Simulation summary

Fe2Ir6Zn (space group P42/mnm, No. 136); r2SCAN meta-GGA; site moments (Fe) 3.15 μB